Computed values

DFT (r2SCAN) predicts that Pt5GaP (space group P4/mmm) has a ΔEf of -0.50 eV/atom.

r2SCAN+rVV10 predicts that KPb2(CO3)2F (space group P63/mmc) has a ΔEf of -1.80 eV/atom.

DFT (r2SCAN) gives monoclinic Ag2HgGeS4 (space group Pc) a ΔEf of -0.30 eV/atom.

vdW-DF3-opt2 gives rhombohedral HgIn2Se2 (space group R-3m) a ΔEf of -0.35 eV/atom.

r2SCAN+rVV10 gives monoclinic Ag2HgSe2 (space group C2/m) a ΔEf of -0.15 eV/atom.

hybrid DFT (HSE06) gives triclinic Cs24Cr7WO28 (space group P1) a ΔEf of -1.69 eV/atom.

DFT (r2SCAN) predicts that monoclinic HfZr5N5 (space group C2/m) has a ΔEf of -1.80 eV/atom.

DFT (r2SCAN) predicts that triclinic PbNi4O8 (space group P-1) has a ΔEf of -1.02 eV/atom.

DFT (r2SCAN) gives monoclinic BaAlO(BO3) (space group P21/c) a ΔEf of -3.06 eV/atom.

DFT (r2SCAN) gives triclinic NiBe8Si7As12P4 (space group P1) a ΔEf of -0.28 eV/atom.

DFT (r2SCAN) predicts that Sc3GaN2 (space group P63/mmc) has a ΔEf of -1.64 eV/atom.

DFT (r2SCAN) gives Fe3Ga4Si (space group P-1) a ΔEf of -0.02 eV/atom.

DFT (r2SCAN) predicts that BaPbTi2O6 (space group Amm2) has a ΔEf of -2.98 eV/atom.

r2SCAN+rVV10 gives orthorhombic Sm4O4Se3 (space group Amm2) a ΔEf of -3.11 eV/atom.

hybrid DFT (HSE06) predicts that tetragonal MgInAlTe4 (space group I-4) has a ΔEf of -0.68 eV/atom.

r2SCAN0 predicts that tetragonal Ba23Sr8CaO32 (space group P4/mmm) has a ΔEf of -2.77 eV/atom.

DFT (r2SCAN) gives orthorhombic Hf4O (space group Cmce) a ΔEf of -1.18 eV/atom.

r2SCAN+rVV10 gives hexagonal La2NiSb2 (space group P63/mmc) a ΔEf of -1.17 eV/atom.

DFT (r2SCAN) predicts that orthorhombic CaCoPt2Si2 (space group Cmmm) has a ΔEf of -0.83 eV/atom.

HSE06+D3 gives tetragonal AgZnGaS3 (space group I-42d) a ΔEf of -0.72 eV/atom.

r2SCAN+U gives triclinic Ba8LuCr7F40 (space group P1) a ΔEf of -3.69 eV/atom.

r2SCANh gives triclinic ordered AgIn0.125Ga0.875SeS (space group P1) a ΔEf of -0.62 eV/atom.

DFT (r2SCAN) gives cubic BaSrBiInO6 (space group F-43m) a ΔEf of -2.10 eV/atom.

DFT (r2SCAN) gives trigonal LuHf20Ag3Sn12 (space group P-31m) (ISPIN = 1) a ΔEf of -0.33 eV/atom.